First-principles data

We ran BEEF-vdW on CuPt2Hf (Pmmn) and found that its calculated bandgap is 0.00 eV.
We ran r2SCAN+rVV10 on TiHf2Se6 (P-31m) (remark: doubtful: it includes the strain energy of another functional's geometry) and found that its ΔH_f is -1.46 eV atom⁻¹.